DFT results

Calculations on a free-standing (001) film of 6 cation layers cut from non-polar orthorhombic (Pbcn) HfO2 (indexed on a 4.9 × 5.7 × 5.2 Å cell, with 2 H2O taken up on each face per 28 Å² cell) with r2SCAN+rVV10 (remark: not checked against measurements; sensitive to the arrangement of H; the k-mesh can miss a band edge) yield an ionization energy averaged over both surfaces of 7.07 eV, an EA (average of both surfaces) of 1.79 eV and a calculated VBM–CBM gap (counting any surface states) of 5.29 eV.
With one-shot HSE06 on r2SCAN+rVV10 orbitals and geometries, we obtain for an unsupported 5-cation-layer (111) slab cleaved from ferroelectric o-ZrO2 (Pca21) (polar axis [001], H2O-covered surfaces (3 H2O/46 Å² each)) (remark: not checked against measurements; sensitive to the arrangement of H; the k-mesh can miss a band edge) an IE (positive polar face) of 6.07 eV, a VBM depth below the vacuum level of the negative polar face of 7.80 eV, an E_vac − E_CBM at the positive polar face of 1.22 eV, an electron affinity χ of the negatively poled surface of 2.95 eV and a calculated VBM–CBM gap (counting any surface states) of 4.85 eV.
Calculations on a free-standing (110) slab of tetragonal (P42/nmc) Hf0.5Zr0.5O2 with 6 cation layers (indices based on a 3.6 × 3.6 × 5.2 Å unit cell, alternating Hf/Zr layers, 2 extra O (peroxo) per 26 Å² on each side) with HSE06 on r2SCAN+rVV10 geometries (remark: not checked against measurements; it may have no barrier to the lower form; only metastable; the k-mesh can miss a band edge) yield an ionization energy averaged over both surfaces of 8.86 eV, an EA (average of both surfaces) of 4.55 eV and a calculated VBM–CBM gap (counting any surface states) of 4.31 eV.